Calculated properties

Crystal, Case, Theory, Remark, Valence band maximum relative to the vacuum above [eV], Conduction band minimum relative to the vacuum above [eV]
parallel-stacked bilayer WS₂ in AbA BcB registry, "under a vertical pressure of 4 GPa, sites lettered from the bottom, anions in capitals", rev-vdW-DF2, not checked against measurements, -5.356, -4.210
an antiparallel bilayer of SnS2 in AbC AcB stacking, "under a vertical pressure of 4 GPa, sites lettered from the bottom, anions in capitals", LDA, not checked against measurements, -6.553, -5.456